Compound  Symmetry  System  Theory  Result  lab value
LiRuO₃  C2/m  -  N12  density of electronic states g(E) within roughly 0.4 eV on either side of the Fermi level 0.492 states/eV per atom  -
Ba3Ca  P4/mmm  (110) surface, 13.5 Å film  DFT-r2SCAN  vacuum work function 2.4 eV  -
RuRh₂NiAl₄  P4mm  -  DFT-PBEsol  V/N 13 A^3/atom  -
TaB  Cmcm  (100) surface, 8.2 Å film  DFT-PBEsol  vacuum work function 4.3 eV  TaB (Cmcm): work function 2.9 eV